First-principles data

According to Stillinger-Weber (force field), orthorhombic Zn<sub>2</sub>SSe in Ima2, no. 46 has a volume per atom of 21.5 Å3/atom. According to PET-OMat-S (machine-learned potential), FeB-type TiSi in Pnma, no. 62 (+2% uniaxial strain along [100]) has a volume per atom of 15.1 Å3/atom.